First-principles data

With r2SCAN+U, we obtain for Mg₄O₅V (C2/m) (temperature: 300) a share of the heat-carrying phonons' scattering that is by four-phonon collisions at 300 K by the Boltzmann equation in r2SCAN+U of 6.5 % and a free path beyond which half of the heat is carried at 300 K by the Boltzmann equation in r2SCAN+U of 47.3 nm.

Calculations on Ag₄Au₃Ga (I4/mmm) (start: r²SCAN) with G0W0 from r2SCAN yield a lifetime of electrons at 2 eV by G0W0 of 15.0 fs, an inelastic mean free path of electrons at 2 eV by G0W0 of 19.6 nm, a lifetime of holes at 2 eV by G0W0 of 18.1 fs, an inelastic mean free path of holes at 2 eV by G0W0 of 12.1 nm and an inelastic mean free path of electrons at 5 eV by G0W0 of 3.99 nm.

With r2SCAN+rVV10, we obtain for CdZnSi2As4 (I-4) a lattice thermal conductivity in its best direction at 300 K by the Boltzmann equation in r2SCAN of 11.33 W/(m K).

Calculations on MgO₃V (Cmcm) (temperature: 300, mass of: V, mass: 200.0) with Boltzmann equation in r2SCAN, with V's mass set to 200 yield a mean width of the phonons, as a share of their frequency, at 300 K by the Boltzmann equation in r2SCAN, with one element's mass changed of 2.11 %, a share of the lattice thermal conductivity that is tunnelling between modes at 300 K by the Boltzmann equation in r2SCAN, with one element's mass changed of 1.82 %, a share of the heat-carrying phonons' scattering that is by four-phonon collisions at 300 K by the Boltzmann equation in r2SCAN, with one element's mass changed of 18.8 % and a free path beyond which half of the heat is carried at 300 K by the Boltzmann equation in r2SCAN, with one element's mass changed of 104.9 nm.

With MPB, on r2SCAN with the gap of HSE06, we obtain for M'-O₄TaY (P2/c) a shortest wavelength at which a waveguide's dispersion is anomalous of 544 nm.

Calculations on a (001)-oriented NaSb₂Zn surface (Pmmn) with r2SCAN+rVV10 yield a surface energy of 0.4 J/m2.

Calculations on pyrochlore La2Hf2O7 (Fd-3m) with hybrid DFT (HSE06) yield a calculated least direct gap of 5.95 eV, a density of 7.96 g/cm³ and an energy above competing phases of -66 meV/atom. In experiments on it, the density is 7.84 g/cm³ (pyrochlore).

Calculations on In₄Mg₂Ti (I4/mmm) with DFT (r2SCAN) yield a volume of 23 Å³/atom.